| compound | system | theory | remark | result |
|---|---|---|---|---|
| Ru(C2H5)Cp(CO)2 adsorbed on Ru(10-15) precovered with 4.1 C2H5 per nm² | surface cell area 1.69 nm² | RPBE//rev-vdW-DF2 | the same calculation in rev-vdW-DF2 missed its lab check on clean surfaces | adsorption energy (negative values indicate binding) 1.05 eV |
| CHF3 adsorbed on chlorinated monoclinic HfO2(-111), with 2.3 terminal Cl and 6.9 bridging Cl per nm² | coverage 0.76 per nm², intact | RPBE-D3//r²SCAN+rVV10 | not checked against measurements | E_ads (negative for stable adsorption) -0.18 eV |
| adsorbed SiH₃Cl on CoSi(100) (mixed Co/Si termination, 13.7 Si/nm² preadsorbed) | surface cell area 1.17 nm² | r²SCAN+rVV10//rev-vdW-DF2 | the same calculation in rev-vdW-DF2 missed its lab check on clean surfaces; the slab's lower magnetic state isn't used | adsorption energy (negative values indicate binding) -0.35 eV |
| pyridine adsorbed on Si(111), with one F on each top Si atom | coverage 0.87 × 10¹⁴ cm⁻², molecular state | r²SCAN+rVV10 | not checked against measurements; an idealized termination | E_ads (negative for stable adsorption) -0.43 eV |
| CH₂CHCHCCH₂ adsorbed on η2-CuAl(001) terminated by Al and Cu (axes b < c < a) | - | optB88-vdW//rev-vdW-DF2 | the same calculation in rev-vdW-DF2 missed its lab check | adsorption energy (negative values indicate binding) -2.66 eV; formation energy relative to CH₄(g) and H₂(g) 4.43 eV |
| Ir(C2H4)2(acac) adsorbed on Ir(111) precovered with 11.2 Al per nm² | 1.61 nm² cell, acac: acetylacetonate | RPBE//rev-vdW-DF2 | the same calculation in rev-vdW-DF2 missed its lab check on clean surfaces; the surface itself rearranges; an adsorbed state may be short-lived; the search may have missed a lower arrangement of the layer | adsorption energy (negative values indicate binding) -1.29 eV |